PET-OMat-S (machine-learned potential) run on ZrRuRhGa (F-43m) finished: V/N = 15.7 Å³/atom